Computed values

According to r2SCAN meta-GGA, a lanthanum substitutional on hafnium neighboring a silicon substitutional on hafnium in orthorhombic HfO2 [Pca2_1] (remark: the host may rearrange around La_Hf–Si_Hf(+2); the host may rearrange around La_Hf(+1)) has a binding energy of the complex (energy cost of separating the pair) for La_Hf^{+1} + Si_Hf^{+1} ⇌ (La_Hf–Si_Hf)^{+2} of 0.54 eV.